DFT results

cubic YInF₆ (yttrium indium fluoride) in Fm3̄m, self-trapped electron / r²SCAN / EST 0.92 eV / level depth from the CBM (E_CBM − E) 2.86 eV / energy cost of the lattice distortion 1.94 eV
monoclinic Mg₂HgSe₃ (magnesium mercury selenide) in Cc, self-trapped hole / r2SCAN+rVV10 / EST 0.03 eV / level energy relative to the VBM (E − E_VBM) 0.70 eV / energy cost of the lattice distortion 0.67 eV
orthorhombic yttrium molybdate in Pba2, self-trapped hole / r²SCAN / EST 0.66 eV / level energy relative to the VBM (E − E_VBM) 1.62 eV / energy cost of the lattice distortion 0.96 eV / hopping barrier 0.66 eV
monoclinic BaPd(SO₄)₂ in C2/m, self-trapped hole / r²SCAN / EST 0.43 eV / level energy relative to the VBM (E − E_VBM) 1.14 eV / energy cost of the lattice distortion 0.71 eV / hopping barrier 0.10 eV
cubic polonium dioxide in Fm3̄m, self-trapped electron / r²SCAN (remark: no self-trapped carrier was found) / EST 0.00 eV
tetragonal ordered CdTe₀.₂S₀.₈ in I4̄m2, self-trapped electron / r2SCAN+rVV10 (remark: no self-trapped carrier was found) / EST 0.00 eV
tetragonal Ga₂SiS in I4̄2d, self-trapped hole / r²SCAN (remark: no self-trapped carrier was found) / EST 0.00 eV
monoclinic PbTi₃O₇ (lead titanium oxide) in P2₁/m, self-trapped electron / r²SCAN / EST 0.26 eV / level depth from the CBM (E_CBM − E) 0.68 eV / energy cost of the lattice distortion 0.42 eV
tetragonal KNa₂O(OH) in I4mm, self-trapped electron / r²SCAN (remark: no self-trapped carrier was found) / EST 0.00 eV
tetragonal CuPN₂ in I4̄2d, self-trapped hole / r²SCAN / EST 0.11 eV / level energy relative to the VBM (E − E_VBM) 0.34 eV / energy cost of the lattice distortion 0.23 eV
rhombohedral Ba₂SrWO₆ (barium strontium tungsten oxide) in R3̄, self-trapped electron / r²SCAN / EST 0.29 eV / level depth from the CBM (E_CBM − E) 1.21 eV / energy cost of the lattice distortion 0.92 eV
orthorhombic SrSc₂S₄ (strontium scandium sulfide) in Pnma, self-trapped hole / r²SCAN (remark: no self-trapped carrier was found) / EST 0.00 eV
La6MoO12 in R-3, self-trapped hole / r²SCAN / EST 0.69 eV / level energy relative to the VBM (E − E_VBM) 1.92 eV / energy cost of the lattice distortion 1.23 eV
half-Heusler LiAlGe, self-trapped electron / r²SCAN (remark: no self-trapped carrier was found) / EST 0.00 eV
Y2S3 in Pnma, self-trapped electron / r²SCAN (remark: no self-trapped carrier was found) / EST 0.00 eV
triclinic Sr₃Ga₄O₉ (strontium gallium oxide) in P1̄, self-trapped electron / r²SCAN (remark: no self-trapped carrier was found) / EST 0.00 eV
tetragonal aluminum vanadate in I4̄, self-trapped electron / r²SCAN / EST 0.87 eV / level depth from the CBM (E_CBM − E) 1.79 eV / energy cost of the lattice distortion 0.92 eV / hopping barrier 0.31 eV
cubic RbPaS₃ (rubidium protactinium sulfide) in Pm3̄m, self-trapped electron / r2SCAN+rVV10 / EST 0.21 eV / level depth from the CBM (E_CBM − E) 0.56 eV / energy cost of the lattice distortion 0.35 eV / hopping barrier 0.12 eV
tetragonal ordered Ga₀.₇₅Al₀.₂₅P in I4̄2m, self-trapped hole / r²SCAN (remark: no self-trapped carrier was found) / EST 0.00 eV
monoclinic ordered Mg₀.₅Cd₀.₅Te₀.₇₅Se₀.₂₅ in C2, self-trapped hole / r2SCAN+rVV10 (remark: no self-trapped carrier was found) / EST 0.00 eV
cubic K₃OI in Pm3̄m, self-trapped electron / r2SCAN+rVV10 (remark: no self-trapped carrier was found) / EST 0.00 eV
trigonal Ca₂Bi₂Se₅ (calcium bismuth selenide) in P3̄m1, self-trapped electron / r2SCAN+rVV10 (remark: no self-trapped carrier was found) / EST 0.00 eV
zinc-blende CdTe in F-43m, self-trapped hole / r2SCAN+rVV10 (remark: no self-trapped carrier was found) / EST 0.00 eV
triclinic C₆H₁₂O₂ in P1̄, self-trapped electron / r2SCAN+rVV10 / EST 0.90 eV / level depth from the CBM (E_CBM − E) 2.55 eV / energy cost of the lattice distortion 1.65 eV / hopping barrier 0.57 eV
cubic ordered ZnTe₀.₂₅Se₀.₇₅ in P4̄3m, self-trapped electron / r2SCAN+rVV10 (remark: no self-trapped carrier was found) / EST 0.00 eV
triclinic SrSbS₂F in P1̄, self-trapped hole / r2SCAN+rVV10 / EST 0.18 eV / level energy relative to the VBM (E − E_VBM) 0.86 eV / energy cost of the lattice distortion 0.68 eV
tetragonal ordered Mg₀.₂₅Cd₀.₅Zn₀.₂₅Te in I4̄, self-trapped electron / r2SCAN+rVV10 (remark: no self-trapped carrier was found) / EST 0.00 eV
CdBeS2 in I-42d, self-trapped hole / r²SCAN (remark: no self-trapped carrier was found) / EST 0.00 eV
pyroxene CaZnGe₂O₆, self-trapped hole / r²SCAN / EST 0.47 eV / level energy relative to the VBM (E − E_VBM) 1.17 eV / energy cost of the lattice distortion 0.70 eV
monoclinic Sr₆Y₂Ga₄O₁₅ (strontium yttrium gallium oxide) in C2, self-trapped electron / r²SCAN / EST 0.46 eV / level depth from the CBM (E_CBM − E) 2.92 eV / energy cost of the lattice distortion 2.46 eV
arsenopyrite-type RuSbTe in P2₁/c, self-trapped hole / r²SCAN (remark: no self-trapped carrier was found) / EST 0.00 eV
rhombohedral ZnAlAsS in R3m, self-trapped electron / r²SCAN (remark: no self-trapped carrier was found) / EST 0.00 eV